{"compound": "CrLa2O6", "space_group": "C2/c, No. 15", "system": "partner: Au(111), face: (2 0 -1)", "method": "r²SCAN", "work of adhesion to Au(111) by r2SCAN [J/m²]": 0.28}